DFT (LDA) gives rhombohedral MoBr6 in R-3 (at 2 GPa) a lowest zone-centre optic mode frequency (negative when imaginary) of 61.73 cm⁻¹.

DFT-PBEsol gives monoclinic ZrTaIr2 in Pm a lowest zone-centre optic mode frequency (negative when imaginary) of 96.96 cm⁻¹, an electron-phonon mass enhancement parameter λ of 0.626 and an electron mean free path λ (300 K) of 5.083 nm.

DFT-PBEsol predicts that tetragonal AgSc2In in P4/mmm (on the lattice of MgSc2In) has a lowest zone-centre optic mode frequency (negative when imaginary) of 72.97 cm⁻¹.

DFT-r2SCAN predicts that monoclinic Cu2ZnSnSe3S in Cm (on the lattice of Cu2CdSnSe3S) has a lowest zone-centre optic mode frequency (negative when imaginary) of 64.78 cm⁻¹.